Calculations on Na₃Ce₂NpS₆ [C2/m, no. 12] with r2SCAN shifted to the HSE06 gap yield a calculated optical absorption onset relative to Eg of 0.18 eV, a direct-transition absorption onset at α = 10 × 10⁴ cm⁻¹ of 2.89 eV, a direct optical absorption coefficient α at λ = 589 nm of 0.00 per μm and an ideal solar conversion efficiency of a 0.5 micron thick PV cell without phonon-assisted absorption of 15.8 %.
Calculations on Cu₄GeP₁₀ [R3m, no. 160] with r2SCAN shifted to the HSE06 gap yield a calculated optical absorption onset relative to Eg of 1.07 eV, a direct-transition absorption onset at α = 10 × 10⁴ cm⁻¹ of 2.14 eV, a direct optical absorption coefficient α at λ = 589 nm of 7.7 per μm and an ideal solar conversion efficiency of a 0.5 micron thick PV cell without phonon-assisted absorption of 7.8 %.
Calculations on Cs3Pd2Br7 [I4/mmm] with r2SCAN+rVV10 shifted to the HSE06 gap yield a calculated optical absorption onset relative to Eg of 0.39 eV, a direct-transition absorption onset at α = 10 × 10⁴ cm⁻¹ of 1.62 eV, a direct optical absorption coefficient α at λ = 589 nm of 70 per μm and an ideal solar conversion efficiency of a 0.5 micron thick PV cell without phonon-assisted absorption of 21.1 %.
Calculations on GeSiCl [P-3m1] with r2SCAN+rVV10 shifted to the HSE06 gap yield a calculated optical absorption onset relative to Eg of 0.50 eV, a direct-transition absorption onset at α = 10 × 10⁴ cm⁻¹ of 3.02 eV, a direct optical absorption coefficient α at λ = 589 nm of 0.11 per μm and an ideal solar conversion efficiency of a 0.5 micron thick PV cell without phonon-assisted absorption of 13.3 %.
With r2SCAN shifted to the HSE06 gap, we obtain for Li₃Tb₂ErSe₆ [C2/m, no. 12] (remark: 4f levels left out) a calculated optical absorption onset relative to Eg of 1.15 eV, a direct-transition absorption onset at α = 10 × 10⁴ cm⁻¹ of 3.55 eV, a direct optical absorption coefficient α at λ = 589 nm of 0.00 per μm and an ideal solar conversion efficiency of a 0.5 micron thick PV cell without phonon-assisted absorption of 0.9 %.
With r2SCAN shifted to the HSE06 gap, we obtain for Na₂MnHfS₄ [P2/m, no. 10] a calculated optical absorption onset relative to Eg of 0.89 eV, a direct-transition absorption onset at α = 10 × 10⁴ cm⁻¹ of 2.76 eV, a direct optical absorption coefficient α at λ = 589 nm of 0.051 per μm and an ideal solar conversion efficiency of a 0.5 micron thick PV cell without phonon-assisted absorption of 11.2 %.
Calculations on BaAs₂Te₂Se₆ [P1̄, no. 2] with r2SCAN+rVV10 shifted to the HSE06 gap yield a calculated optical absorption onset relative to Eg of 0.30 eV, a direct-transition absorption onset at α = 10 × 10⁴ cm⁻¹ of 1.69 eV, a direct optical absorption coefficient α at λ = 589 nm of 25 per μm and an ideal solar conversion efficiency of a 0.5 micron thick PV cell without phonon-assisted absorption of 24.5 %.
With r2SCAN+rVV10 shifted to the HSE06 gap, we obtain for CsCuAuBr₆ [P1, no. 1] a calculated optical absorption onset relative to Eg of 0.10 eV, a direct-transition absorption onset at α = 10 × 10⁴ cm⁻¹ of 2.14 eV, a direct optical absorption coefficient α at λ = 589 nm of 5.9 per μm and an ideal solar conversion efficiency of a 0.5 micron thick PV cell without phonon-assisted absorption of 21.1 %.
Calculations on K2SrZrTe4 [P2/m] with r2SCAN+rVV10 shifted to the HSE06 gap yield a calculated optical absorption onset relative to Eg of 0.12 eV, a direct-transition absorption onset at α = 10 × 10⁴ cm⁻¹ of 2.12 eV, a direct optical absorption coefficient α at λ = 589 nm of 8.3 per μm and an ideal solar conversion efficiency of a 0.5 micron thick PV cell without phonon-assisted absorption of 23.1 %.
With r2SCAN+rVV10 shifted to the HSE06 gap, we obtain for Sr2LaGaSe5 [Cmc21] a calculated optical absorption onset relative to Eg of 0.14 eV, a direct-transition absorption onset at α = 10 × 10⁴ cm⁻¹ of 3.60 eV, a direct optical absorption coefficient α at λ = 589 nm of 1.2 per μm and an ideal solar conversion efficiency of a 0.5 micron thick PV cell without phonon-assisted absorption of 19.7 %.
Calculations on BaSe3 [Cmcm] with r2SCAN+rVV10 shifted to the HSE06 gap yield a calculated optical absorption onset relative to Eg of 0.01 eV, a direct-transition absorption onset at α = 10 × 10⁴ cm⁻¹ of 2.79 eV, a direct optical absorption coefficient α at λ = 589 nm of 4.3 per μm and an ideal solar conversion efficiency of a 0.5 micron thick PV cell without phonon-assisted absorption of 29.3 %.
With r2SCAN+rVV10 shifted to the HSE06 gap, we obtain for BaTiS₃ [P2₁/m, no. 11] a calculated optical absorption onset relative to Eg of 0.15 eV, a direct-transition absorption onset at α = 10 × 10⁴ cm⁻¹ of 2.21 eV, a direct optical absorption coefficient α at λ = 589 nm of 2.3 per μm and an ideal solar conversion efficiency of a 0.5 micron thick PV cell without phonon-assisted absorption of 21.5 %.
Calculations on Mg₂CrI₆ [C2/m, no. 12] with r2SCAN+U+rVV10 shifted to the HSE06 gap yield a calculated optical absorption onset relative to Eg of 0.11 eV, a direct-transition absorption onset at α = 10 × 10⁴ cm⁻¹ of 4.12 eV, a direct optical absorption coefficient α at λ = 589 nm of 0.00 per μm and an ideal solar conversion efficiency of a 0.5 micron thick PV cell without phonon-assisted absorption of 8.5 %.
With r2SCAN+rVV10 shifted to the HSE06 gap, we obtain for CaCeAs₂ [R3̄m, no. 166] a calculated optical absorption onset relative to Eg of 0.54 eV, a direct-transition absorption onset at α = 10 × 10⁴ cm⁻¹ of 1.77 eV, a direct optical absorption coefficient α at λ = 589 nm of 39 per μm and an ideal solar conversion efficiency of a 0.5 micron thick PV cell without phonon-assisted absorption of 18.0 %.
Calculations on CuPt-ordered InGaP₂ [R3m, no. 160] with r2SCAN shifted to the HSE06 gap yield a calculated optical absorption onset relative to Eg of 0.17 eV, a direct-transition absorption onset at α = 10 × 10⁴ cm⁻¹ of 2.93 eV, a direct optical absorption coefficient α at λ = 589 nm of 2.4 per μm and an ideal solar conversion efficiency of a 0.5 micron thick PV cell without phonon-assisted absorption of 26.2 %.
With r2SCAN+rVV10 shifted to the HSE06 gap, we obtain for MnTe2S6 [C2/m] a calculated optical absorption onset relative to Eg of 0.32 eV, a direct-transition absorption onset at α = 10 × 10⁴ cm⁻¹ of 1.22 eV, a direct optical absorption coefficient α at λ = 589 nm of 30 per μm and an ideal solar conversion efficiency of a 0.5 micron thick PV cell without phonon-assisted absorption of 2.6 %.
Calculations on CaCuScSe₃ [P2₁/m, no. 11] with r2SCAN shifted to the HSE06 gap yield a calculated optical absorption onset relative to Eg of 0.81 eV, a direct-transition absorption onset at α = 10 × 10⁴ cm⁻¹ of 2.81 eV, a direct optical absorption coefficient α at λ = 589 nm of 1.3 per μm and an ideal solar conversion efficiency of a 0.5 micron thick PV cell without phonon-assisted absorption of 13.8 %.
Calculations on PaMnH₆ [R3̄m, no. 166] with r2SCAN shifted to the HSE06 gap yield a calculated optical absorption onset relative to Eg of 0.53 eV, a direct-transition absorption onset at α = 10 × 10⁴ cm⁻¹ of 1.94 eV, a direct optical absorption coefficient α at λ = 589 nm of 61 per μm and an ideal solar conversion efficiency of a 0.5 micron thick PV cell without phonon-assisted absorption of 17.3 %.
With r2SCAN+U shifted to the HSE06 gap, we obtain for BaFe₃(PO₄)₃ [Imma, no. 74] a calculated optical absorption onset relative to Eg of 1.40 eV, a direct-transition absorption onset at α = 10 × 10⁴ cm⁻¹ of 2.78 eV, a direct optical absorption coefficient α at λ = 589 nm of 0.00 per μm and an ideal solar conversion efficiency of a 0.5 micron thick PV cell without phonon-assisted absorption of 3.9 %.
Calculations on SrCa₂Sn₃Te₆ [C2/m, no. 12] with r2SCAN+rVV10 shifted to the HSE06 gap yield a calculated optical absorption onset relative to Eg of 0.27 eV, a direct-transition absorption onset at α = 10 × 10⁴ cm⁻¹ of 2.18 eV, a direct optical absorption coefficient α at λ = 589 nm of 7.3 per μm and an ideal solar conversion efficiency of a 0.5 micron thick PV cell without phonon-assisted absorption of 23.8 %.
Calculations on Ag₂TeS₃ [Cmc2₁, no. 36] with r2SCAN+rVV10 shifted to the HSE06 gap yield a calculated optical absorption onset relative to Eg of 0.39 eV, a direct-transition absorption onset at α = 10 × 10⁴ cm⁻¹ of 2.83 eV, a direct optical absorption coefficient α at λ = 589 nm of 0.00 per μm and an ideal solar conversion efficiency of a 0.5 micron thick PV cell without phonon-assisted absorption of 8.3 %.
With r2SCAN+U shifted to the HSE06 gap, we obtain for Cr₃Ti₄(PO₄)₆ [P1̄, no. 2] a calculated optical absorption onset relative to Eg of 0.48 eV, a direct-transition absorption onset at α = 10 × 10⁴ cm⁻¹ of 5.95 eV, a direct optical absorption coefficient α at λ = 589 nm of 0.00 per μm and an ideal solar conversion efficiency of a 0.5 micron thick PV cell without phonon-assisted absorption of 3.1 %.
With r2SCAN+rVV10 shifted to the HSE06 gap, we obtain for CsSrAs [Pnma, no. 62] a calculated optical absorption onset relative to Eg of 0.16 eV, a direct-transition absorption onset at α = 10 × 10⁴ cm⁻¹ of 2.83 eV, a direct optical absorption coefficient α at λ = 589 nm of 0.00 per μm and an ideal solar conversion efficiency of a 0.5 micron thick PV cell without phonon-assisted absorption of 14.2 %.
With r2SCAN+rVV10 shifted to the HSE06 gap, we obtain for K₂AuI [P2₁/m, no. 11] a calculated optical absorption onset relative to Eg of 0.29 eV, a direct-transition absorption onset at α = 10 × 10⁴ cm⁻¹ of 1.96 eV and an ideal solar conversion efficiency of a 0.5 micron thick PV cell without phonon-assisted absorption of 21.9 %.
With r2SCAN shifted to the HSE06 gap, we obtain for SrCu₂GeS₄ [P3₂21, no. 154] a calculated optical absorption onset relative to Eg of 0.10 eV, a direct-transition absorption onset at α = 10 × 10⁴ cm⁻¹ of 3.03 eV, a direct optical absorption coefficient α at λ = 589 nm of 0.00 per μm and an ideal solar conversion efficiency of a 0.5 micron thick PV cell without phonon-assisted absorption of 11.8 %.
With r2SCAN shifted to the HSE06 gap, we obtain for SrCaSi [P4/nmm, no. 129] a calculated optical absorption onset relative to Eg of 0.25 eV, a direct-transition absorption onset at α = 10 × 10⁴ cm⁻¹ of 1.49 eV, a direct optical absorption coefficient α at λ = 589 nm of 31 per μm and an ideal solar conversion efficiency of a 0.5 micron thick PV cell without phonon-assisted absorption of 22.7 %.
Calculations on K₂PbPuS₄ [P2/m, no. 10] with r2SCAN+rVV10 shifted to the HSE06 gap yield a calculated optical absorption onset relative to Eg of 0.38 eV, a direct-transition absorption onset at α = 10 × 10⁴ cm⁻¹ of 1.84 eV, a direct optical absorption coefficient α at λ = 589 nm of 5.5 per μm and an ideal solar conversion efficiency of a 0.5 micron thick PV cell without phonon-assisted absorption of 21.6 %.
Calculations on K₅NaO₃ [C2/m, no. 12] with r2SCAN shifted to the HSE06 gap yield a calculated optical absorption onset relative to Eg of 0.18 eV, a direct-transition absorption onset at α = 10 × 10⁴ cm⁻¹ of 2.81 eV, a direct optical absorption coefficient α at λ = 589 nm of 0.81 per μm and an ideal solar conversion efficiency of a 0.5 micron thick PV cell without phonon-assisted absorption of 18.6 %.
With r2SCAN+rVV10 shifted to the HSE06 gap, we obtain for NaSrAs [P6̄2m, no. 189] a calculated optical absorption onset relative to Eg of 0.16 eV, a direct-transition absorption onset at α = 10 × 10⁴ cm⁻¹ of 2.45 eV, a direct optical absorption coefficient α at λ = 589 nm of 4.2 per μm and an ideal solar conversion efficiency of a 0.5 micron thick PV cell without phonon-assisted absorption of 26.1 %.
With r2SCAN shifted to the HSE06 gap + spin-orbit coupling, we obtain for WMoTe4 [Cmm2] a calculated optical absorption onset relative to Eg of 0.07 eV, a direct-transition absorption onset at α = 10 × 10⁴ cm⁻¹ of 1.68 eV, a direct optical absorption coefficient α at λ = 589 nm of 25 per μm and an ideal solar conversion efficiency of a 0.5 micron thick PV cell without phonon-assisted absorption of 30.4 %.
With r2SCAN+rVV10 shifted to the HSE06 gap, we obtain for K₃TaTe₂S₂ [Fmm2, no. 42] a calculated optical absorption onset relative to Eg of 0.02 eV, a direct-transition absorption onset at α = 10 × 10⁴ cm⁻¹ of 2.98 eV, a direct optical absorption coefficient α at λ = 589 nm of 0.00 per μm and an ideal solar conversion efficiency of a 0.5 micron thick PV cell without phonon-assisted absorption of 14.4 %.
With r2SCAN shifted to the HSE06 gap + spin-orbit coupling, we obtain for SrBiS2F [P4/nmm] a calculated optical absorption onset relative to Eg of 0.00 eV, a direct-transition absorption onset at α = 10 × 10⁴ cm⁻¹ of 1.15 eV, a direct optical absorption coefficient α at λ = 589 nm of 45 per μm and an ideal solar conversion efficiency of a 0.5 micron thick PV cell without phonon-assisted absorption of 24.0 %.